Simulation summary

Formula  Symmetry  Case  Theory  Remark  Result
Mg3NbIr4  P4/mmm  -  SevenNet-0 (machine-learned potential)  -  lowest optical phonon at the zone centre (negative if imaginary) 56.13 cm⁻¹
CdZn2In2O6  R3m  -  HSE06  -  energy of formation -1.4 eV per atom
Li2TlBiO4  I-42m  -  MACE-MPA-0 (machine-learned potential)  without LO-TO splitting  top optical phonon 450 cm⁻¹
In3GaPAs3  P3m1  -  MS-B86bl  -  energy of formation -0.2 eV per atom
NaLi2F3  I4/mmm  -  HSE06  -  calculated smallest direct gap 7.944 eV; hole mass (harmonic mean over directions) 1.880 m_e
Mn2OSe  I-42d  on the lattice of Cd2OSe  HSE06  -  calculated band gap 0.9 eV
CaMnF6  R-3  -1.5% uniaxial strain along [0001]  HISS  without LO-TO splitting  top optical phonon 677 cm⁻¹
BaGaInS4  P4/nbm  on the lattice of SrGaInS4  r2SCAN  -  calculated smallest direct gap 3.102 eV
AgCuZn2  P4/mmm  -  PET-OMAD-S (machine-learned potential)  -  shear modulus (Hill average) 30.61 GPa; Young's modulus (Hill average) 84.30 GPa; elastic constant C11 132.7 GPa; elastic constant C12 101.2 GPa; elastic constant C13 111.3 GPa; elastic constant C33 117.6 GPa
BeCN2  I-42d  at 6 GPa  r2SCAN  without LO-TO splitting  top optical phonon 2230 cm⁻¹
Y2BiO2  I4/mmm  +2.4% biaxial strain in the (100) plane, other dimensions held  r2SCAN  without LO-TO splitting  top optical phonon 519 cm⁻¹
LiGeNO  Pmmn  -  HSE06  -  calculated smallest direct gap 3.491 eV